| Crystal | System | Theory | Remark | Br–H interatomic distance [Å] |
|---|---|---|---|---|
| gaseous HBr⁻ | doublet, in loosely held pieces, anion of: hydrogen bromide | ωB97X-D3(BJ) | the ion is at best metastable | 2.219 |